First-principles data

According to DFT-r2SCAN, the V_Ta–P complex in tantalum disilicide in P6222 (P coordinated by 7 Si and 2 Ta) has a smallest ħω of the three localized P modes in a rigid host lattice of 19 meV, a ħω_2 of P in the frozen host (ω_1 ≤ ω_2 ≤ ω_3) of 26 meV and a highest vibrational mode energy ħω of P (host atoms fixed) of 37 meV.